Au₁₂Zn₃Al (P4/mmm) | DFT-r2SCAN | absorption of a small sphere in water (400 to 700 nm) 25 μm²/μm³ | absorption of a small sphere in water (700 to 1350 nm) 1.7 μm²/μm³
La₆ScSe₈ (Fm-3m) | r2SCAN+rVV10 | absorption of a small sphere in water (400 to 700 nm) 11 μm²/μm³ | absorption of a small sphere in water (700 to 1350 nm) 28 μm²/μm³
Sr₄AuN (I4₁/a) | DFT-r2SCAN | absorption of a small sphere in water (400 to 700 nm) 35 μm²/μm³ | absorption of a small sphere in water (700 to 1350 nm) 15 μm²/μm³
W2PdPt3 (Pmm2) | DFT-r2SCAN | absorption of a small sphere in water (400 to 700 nm) 8.4 μm²/μm³ | absorption of a small sphere in water (700 to 1350 nm) 3.3 μm²/μm³
CaPdCu₄ (F-43m) | DFT-r2SCAN | absorption of a small sphere in water (400 to 700 nm) 20 μm²/μm³ | absorption of a small sphere in water (700 to 1350 nm) 3.8 μm²/μm³
Au₂Zn₂Ga (Pmmn) | DFT-r2SCAN | absorption of a small sphere in water (400 to 700 nm) 16 μm²/μm³ | absorption of a small sphere in water (700 to 1350 nm) 1.9 μm²/μm³
In4Bi (Cmce) | r2SCAN+rVV10 | absorption of a small sphere in water (400 to 700 nm) 8.1 μm²/μm³ | absorption of a small sphere in water (700 to 1350 nm) 1.8 μm²/μm³
Y₅Ru₄Cu (P4/mmm) | DFT-r2SCAN | absorption of a small sphere in water (400 to 700 nm) 21 μm²/μm³ | absorption of a small sphere in water (700 to 1350 nm) 7.1 μm²/μm³
Mg₄AgIn₂ (Cmmm) | DFT-r2SCAN | absorption of a small sphere in water (400 to 700 nm) 9.3 μm²/μm³ | absorption of a small sphere in water (700 to 1350 nm) 3.5 μm²/μm³
Co₂IrPd (P4/mmm) | DFT-r2SCAN | absorption of a small sphere in water (400 to 700 nm) 12 μm²/μm³ | absorption of a small sphere in water (700 to 1350 nm) 3.0 μm²/μm³
Rh5Ga6 (Immm) | DFT-r2SCAN | absorption of a small sphere in water (400 to 700 nm) 18 μm²/μm³ | absorption of a small sphere in water (700 to 1350 nm) 5.7 μm²/μm³
SrRh₂Ga₂ (I4/mmm) | DFT-r2SCAN | absorption of a small sphere in water (400 to 700 nm) 21 μm²/μm³ | absorption of a small sphere in water (700 to 1350 nm) 4.3 μm²/μm³
La₂Rh₄PdSn₃ (P-4m2) | DFT-r2SCAN | absorption of a small sphere in water (400 to 700 nm) 16 μm²/μm³ | absorption of a small sphere in water (700 to 1350 nm) 5.2 μm²/μm³
Sr₄Ag₃Al (Pmm2) | DFT-r2SCAN | absorption of a small sphere in water (400 to 700 nm) 44 μm²/μm³ | absorption of a small sphere in water (700 to 1350 nm) 6.8 μm²/μm³
Sr₂PtSn₂ (C2/m) | DFT-r2SCAN | absorption of a small sphere in water (400 to 700 nm) 19 μm²/μm³ | absorption of a small sphere in water (700 to 1350 nm) 8.2 μm²/μm³
Ni₉Ga₂Ge (P4/mmm) | DFT-r2SCAN | absorption of a small sphere in water (400 to 700 nm) 17 μm²/μm³ | absorption of a small sphere in water (700 to 1350 nm) 2.6 μm²/μm³
Cu₅P (Cmmm) | DFT-r2SCAN | absorption of a small sphere in water (400 to 700 nm) 21 μm²/μm³ | absorption of a small sphere in water (700 to 1350 nm) 5.0 μm²/μm³
Sr₂Au₂Bi₃ (C2/m) | r2SCAN+rVV10 | absorption of a small sphere in water (400 to 700 nm) 16 μm²/μm³ | absorption of a small sphere in water (700 to 1350 nm) 4.8 μm²/μm³
TiIrZn₃ (P2₁/m) | DFT-r2SCAN | absorption of a small sphere in water (400 to 700 nm) 12 μm²/μm³ | absorption of a small sphere in water (700 to 1350 nm) 4.0 μm²/μm³
CaPdGa (Pbcm) | DFT-r2SCAN | absorption of a small sphere in water (400 to 700 nm) 25 μm²/μm³ | absorption of a small sphere in water (700 to 1350 nm) 4.8 μm²/μm³
Ti7NiC5 (Cmcm) | DFT-r2SCAN | absorption of a small sphere in water (400 to 700 nm) 13 μm²/μm³ | absorption of a small sphere in water (700 to 1350 nm) 5.6 μm²/μm³
MgHf₃Zr₂N₆ (C2/m) | DFT-r2SCAN | absorption of a small sphere in water (400 to 700 nm) 46 μm²/μm³ | absorption of a small sphere in water (700 to 1350 nm) 3.8 μm²/μm³
YRh₂Ga₅ (Immm) | DFT-r2SCAN | absorption of a small sphere in water (400 to 700 nm) 16 μm²/μm³ | absorption of a small sphere in water (700 to 1350 nm) 5.6 μm²/μm³
CaPdBi (F-43m) | r2SCAN+rVV10 | absorption of a small sphere in water (400 to 700 nm) 10 μm²/μm³ | absorption of a small sphere in water (700 to 1350 nm) 21 μm²/μm³
Ba₂ZnSn₃ (Fmmm) | DFT-r2SCAN | absorption of a small sphere in water (400 to 700 nm) 15 μm²/μm³ | absorption of a small sphere in water (700 to 1350 nm) 6.9 μm²/μm³
Mg₃Hf₂ (R-3m) | DFT-r2SCAN | absorption of a small sphere in water (400 to 700 nm) 15 μm²/μm³ | absorption of a small sphere in water (700 to 1350 nm) 2.8 μm²/μm³
Hf₃Mn₂Ga (P4/mmm) | DFT-r2SCAN | absorption of a small sphere in water (400 to 700 nm) 7.9 μm²/μm³ | absorption of a small sphere in water (700 to 1350 nm) 3.3 μm²/μm³
Cu₅Sn₂S₇ (C2) | DFT-r2SCAN | absorption of a small sphere in water (400 to 700 nm) 11 μm²/μm³ | absorption of a small sphere in water (700 to 1350 nm) 5.3 μm²/μm³
Sc₂Ir₂Ga₃Ge (Cm) | DFT-r2SCAN | absorption of a small sphere in water (400 to 700 nm) 16 μm²/μm³ | absorption of a small sphere in water (700 to 1350 nm) 5.5 μm²/μm³
Li₂PdIn (F-43m) | DFT-r2SCAN | absorption of a small sphere in water (400 to 700 nm) 45 μm²/μm³ | absorption of a small sphere in water (700 to 1350 nm) 1.4 μm²/μm³
CaC2-type lutetium dicarbide | DFT-r2SCAN | absorption of a small sphere in water (400 to 700 nm) 79 μm²/μm³ | absorption of a small sphere in water (700 to 1350 nm) 0.96 μm²/μm³
SrCu₅Ge₂ (Immm) | DFT-r2SCAN | absorption of a small sphere in water (400 to 700 nm) 29 μm²/μm³ | absorption of a small sphere in water (700 to 1350 nm) 4.8 μm²/μm³